Simulation summary

Task: estimate the r2SCAN+rVV10 result for an N atom (in C6H18N3Sn; bonded to 2 C and Sn, and to In of the surface; one of 2 alike) of reacted Sn(NMe2)4 (split into C6H18N3Sn (on In) and C2H6N (on P)) on clean (110) surface of InP (coverage 0.68 per nm²) (remark: other products may be lower).
Answer: N-C bond length (min) 1.47 Å, maximum N–C bond length 1.48 Å, d_N-Sn 2.36 Å, N–In bond length to the surface 2.23 Å and z − z(top heavy atom of the adsorbate-free surface) 1.9 Å

Q: What does r2SCAN+rVV10 give for an N atom (in C9H17N2O3Zr; bonded to 2 C and Zr, and to Zr of the surface; one of 2 alike) of the adsorbed product of the step O-Zr(C5H5)(NMe2)2* + O3 → O-Zr(C5H5)(NMe2)(NMeCH2-OOOH)* (earlier: ZrCp(NMe2)3 binds at O-H and loses NMe2 as HNMe2) on hydroxylated monoclinic ZrO2(-111), with 4.5 bridging OH per nm² (coverage 0.75 per nm²) (remark: the product may have lower forms)?
A: The N-C bond length (min) is 1.43 Å, the maximum N–C bond length is 1.47 Å, the d_N-Zr is 2.34 Å, the N–Zr bond length to the surface is 2.43 Å and the z − z(top heavy atom of the adsorbate-free surface) is 0.9 Å.